compound  space group  system  theory  density of states within about 0.4 eV of the Fermi level [states/eV per atom]
cubic InNbV₄  F4̄3m  -  rVV10  1.255
Sc4As3Se  Pm-3m  -  DFT-r2SCAN  0.251
ScNbAs  P4/nmm  Sn substituting for Nb, 1 in 8  optB88-vdW  0.660
orthorhombic PdRh₅Y₆  Cmmm  neutral antisite palladium on the rhodium sublattice (Pd_{Rh}) (site 2 of 3), 36-atom supercell  DFT-HSE06  0.410